Simulation summary

Compound, Space group, Case, Functional, Remark, Room-temperature resistivity [uOhm cm], observed
Ti2AlSb3, P-4m2, -, r2SCAN, -, 36.8, -
TiPtPd2, P4/mmm, on the lattice of HfPtPd2, PBEsol, -, 15.1, -
tetragonal PdNiAuSn intermetallic, I-4m2, -, PBEsol, doubtful, 14.5, -
tetragonal ScPd5Sb (scandium palladium antimonide), P4/mmm, -, r2SCAN, -, 16.1, -
orthorhombic LaZr3N4 (lanthanum zirconium nitride), Cmmm, -, r2SCAN, -, 23.4, -
cubic Ba (elemental barium), Im-3m, -, PBEsol, -, 30.4, resistivity 36 μΩ cm (293 K)
orthorhombic Hf3NbN4 (hafnium niobium nitride), Pmm2, -, r2SCAN, doubtful, 125.8, -
TiRh4Al3, P4/mmm, -, PBEsol, -, 18.8, -
tetragonal SrMgZnGa2 intermetallic, I-4m2, -, r2SCAN, -, 13.8, -
orthorhombic TiNb2TaC4 (titanium niobium tantalum carbide), Pmmm, -, r2SCAN, -, 20.5, -
Y2IrSi, Amm2, -, r2SCAN, -, 68.0, -
tetragonal TaPd intermetallic, P4/mmm, -, PBEsol, -, 13.2, -
tetragonal V3W5 intermetallic, P4/mmm, on the lattice of Ta3W5, PBEsol, -, 7.8, -
hexagonal Au3Ag3Sn2 intermetallic, P-6m2, -, r2SCAN, -, 22.2, -
tetragonal Rh3IrAl4 intermetallic, P4/mmm, -, PBEsol, -, 5.0, -
Y2Ni2Te, P-6m2, -, r2SCAN, -, 88.3, -
Sc3Ir2Ni, Cmmm, -, PBEsol, -, 7.1, -
hexagonal BaCa intermetallic, P63/mmc, on the lattice of BaSr, PBEsol, doubtful, 64.8, -
orthorhombic Ca2Pd2In intermetallic, Immm, -, r2SCAN, -, 14.6, -
NiAs-type titanium monoarsenide, P63/mmc, -, PBEsol, -, 37.7, -
tetragonal LuZrGe (lutetium zirconium germanide), P4/nmm, on the lattice of ScZrGe, PBEsol, -, 39.4, -
W4V2CN5, P3m1, -, r2SCAN, -, 37.6, -
LiCu3, Pmm2, -, r2SCAN, -, 4.5, -
trigonal SrMgCu2Ga2 intermetallic, P-3m1, on the lattice of SrMgAu2Ga2, r2SCAN, -, 17.3, -
orthorhombic Ca2PdZn2 intermetallic, Immm, -, PBEsol, -, 19.3, -
hexagonal Zr2CdC (zirconium cadmium carbide), P63/mmc, -, r2SCAN, -, 27.5, -
cubic MgY2Zn intermetallic, Fm-3m, -, r2SCAN, -, 68.2, -
tetragonal Ti5WAu2 intermetallic, P-4m2, -, PBEsol, -, 47.7, -
TiZn3, P63/mmc, on the lattice of ZrZn3, r2SCAN, -, 53.6, -
ScTiB4, P6/mmm, 2 + 2 superlattice, PBEsol, -, 10.5, -
TaTiCo6, P4/mmm, -, r2SCAN, -, 12.1, -
Ru2CuAl, P4mm, -, PBEsol, -, 40.8, -